AgCuNb [P63/mmc, No. 194]
functional: BLYP
average DOS within approximately ±0.4 eV of the Fermi level: 0.396 states/eV per atom